At the r2SCAN+rVV10 level, a C atom (in C6H18N3Sn; bonded to 3 H and N; one of 6 alike) of the adsorbed product of the step O-H* + Sn(NMe2)4 → O-Sn(NMe2)3* + HNMe2 on α-cristobalite SiO$_2$(101) surface with 4.9 single silanol groups per nm² (coverage 0.61 per nm²) (remark: the product may have lower forms) shows a shortest C–H bond of 1.09 Å, a max. C-H bond distance of 1.10 Å, a r(C-N) of 1.47 Å and a height h above the top non-H atom of the adsorbate-free slab of 1.2 Å.